When a Cu15CdGa4(113) slab (P4/mmm) is calculated with PBEsol, the surface energy σ is 1.45 J/m2. When a monoclinic Ni4B3(53-1) slab (no spin) is calculated with RPBE, the surface energy σ is 1.88 J/m2. When a rhombohedral lanthanum aluminium oxide(01-18) slab (R-3c) is calculated with r2SCAN+rVV10, the surface energy σ is 1.87 J/m2. We ran r2SCAN+rVV10 on an AgIn4AlSe8(100) slab (P2) and found that its surface energy σ is 0.61 J/m2. When a ZrTa2Al4(110) slab (I4/mmm) is calculated with r2SCAN, the surface energy σ is 2.12 J/m2. When the (010) surface of lithium cyanide (LiCN) (Pnma) is calculated with r2SCAN, the surface energy σ is 0.17 J/m2. When a Be8GaSn7As16(114) slab (I-4) is calculated with r2SCAN, the surface energy σ is 0.84 J/m2. When the (114) surface of tetragonal barium molybdate(VI) is calculated with r2SCAN+U+rVV10, the surface energy σ is 0.67 J/m2. We ran r2SCAN on the (021) surface of TiAg3 (Pmmn) and found that its surface energy σ is 1.18 J/m2. When the (31-2) surface of Cs24SrPr7O24 (Cm) is calculated with r2SCAN, the surface energy σ is 0.23 J/m2. We ran r2SCAN on a GaAl26P27(110) slab (F-43m) and found that its surface energy σ is 1.04 J/m2. When the (100) surface of Ba2CaWO6 (Fm-3m) is calculated with r2SCAN, the surface energy σ is 1.08 J/m2. We ran RPBE on a Re2Al(105) slab (I4/mmm) and found that its surface energy σ is 2.67 J/m2. We ran r2SCAN+rVV10 on a La2Zn5Al(132) slab (Cmcm) and found that its surface energy σ is 1.20 J/m2. We ran PBEsol on a Ta5Ru6Rh(011) slab (Immm) and found that its surface energy σ is 2.98 J/m2. When a D022 niobium trialuminide(112) slab is calculated with r2SCAN, the surface energy σ is 1.83 J/m2.